We ran r2SCAN on the H-O pair (interstitial H and interstitial O) in RuAl in Pm-3m (CsCl type structure, 108-site supercell, 2.42 Å apart, sharing no host neighbours, H beside 2 Ru and 2 Al, O beside 2 Al and 2 Ru) and found that its change in the relaxation volume on pairing is 0.0 Å³, its largest displacement of a host atom is 0.32 Å, its Bader charge of H is -0.54 e, its shortest H-Ru distance is 1.74 Å, its Bader charge of O is -1.42 e and its shortest O-Al distance is 1.81 Å.

We ran r2SCAN on a pair of nitrogen interstitials in Co in Fm-3m (supercell of 108 sites, d(N–N) = 4.31 Å, no host neighbors in common, CN(N–Co) = 6 each) and found that its change in the relaxation volume on pairing is -0.2 Å³, its largest displacement of a host atom is 0.12 Å, its Bader charge of N is -1.21 e and its shortest N-Co distance is 1.87 Å.

We ran r2SCAN on a pair of substitutional aluminum atoms on the Si sublattice of NiSi in Pnma (MnP-type structure, 96-site supercell, pair separation 3.28 Å, lattice-site separation 3.33 Å, 2 shared host neighbors) and found that its change in the relaxation volume on pairing is 0.1 Å³, its largest displacement of a host atom is 0.15 Å, its Bader charge of Al (the lower of its 2 distinct values) is 1.91 e, its Bader charge of Al (the higher of its 2 distinct values) is 1.92 e, its shortest Al-Ni distance (the lower of its 2 distinct values) is 2.36 Å and its shortest Al-Ni distance (the higher of its 2 distinct values) is 2.37 Å.

We ran r2SCAN on the Cu_Ru-B_i pair in Ru in P6₃/mmc (96-site supercell, pair separation 4.49 Å, 1 common host neighbor, B coordinated by 6 Ru) and found that its change in the relaxation volume on pairing is -0.2 Å³, its largest displacement of a host atom is 0.15 Å, its Bader charge of Cu is 0.06 e, its shortest Cu-Ru distance is 2.56 Å, its displacement of Cu off the lattice site is 0.06 Å and its Bader charge of B is -0.03 e.

We ran r2SCAN on the Al_W-O_i pair in W in Im-3m (108-site supercell, pair separation 3.64 Å, 1 common host neighbor, O coordinated by 4 W) and found that its change in the relaxation volume on pairing is 0.1 Å³, its largest displacement of a host atom is 0.22 Å, its Bader charge of Al is 1.56 e, its shortest Al-W distance is 2.75 Å, its displacement of Al off the lattice site is 0.03 Å and its Bader charge of O is -1.27 e.

When the Co-H pair (Co on Cu's site and interstitial H) in Cu in Fm-3m (108-site supercell, 3.99 Å apart, sharing 1 host neighbour, H beside 6 Cu) is calculated with r2SCAN, the change in the relaxation volume on pairing is 0.0 Å³, the largest displacement of a host atom is 0.04 Å, the Bader charge of Co is 0.20 e, the shortest Co-Cu distance is 2.51 Å, the displacement of Co off the lattice site is 0.01 Å and the Bader charge of H is -0.28 e.

When the Mn_Rh-O_i pair in Rh in Fm-3m (supercell of 108 sites, d_pair = 1.81 Å, no host neighbors in common, CN(O–Rh) = 3) is calculated with r2SCAN, the change in the relaxation volume on pairing is -1.7 Å³, the largest displacement of a host atom is 0.25 Å, the Bader charge of Mn is 1.01 e, the shortest Mn-Rh distance is 2.52 Å, the displacement of Mn off the lattice site is 0.26 Å and the Bader charge of O is -0.92 e.

When the H_i-N_i defect pair in Nb in Im-3m (108-site cell, d(H–N) = 3.74 Å, 1 host neighbor in common, CN(H–Nb) = 4, CN(N–Nb) = 6) is calculated with r2SCAN, the change in the relaxation volume on pairing is -0.1 Å³, the largest displacement of a host atom is 0.40 Å, the Bader charge of H is -0.68 e, the shortest H-Nb distance is 1.91 Å, the Bader charge of N is -1.71 e and the shortest N-Nb distance is 2.04 Å.

When the Mn_Ir-C_i pair in Ir in Fm-3m (108-site cell, d_pair = 2.05 Å, 4 host neighbors in common, CN(C–Ir) = 5) is calculated with r2SCAN, the change in the relaxation volume on pairing is -0.7 Å³, the largest displacement of a host atom is 0.10 Å, the Bader charge of Mn is 1.01 e, the shortest Mn-Ir distance is 2.65 Å, the displacement of Mn off the lattice site is 0.11 Å and the Bader charge of C is -0.71 e.

When a pair of hydrogen interstitials in Mo in Im-3m (supercell of 108 sites, d(H–H) = 3.69 Å, no host neighbors in common, CN(H–Mo) = 4 each) is calculated with r2SCAN, the change in the relaxation volume on pairing is 0.0 Å³, the largest displacement of a host atom is 0.08 Å, the Bader charge of H is -0.53 e and the shortest H-Mo distance is 1.84 Å.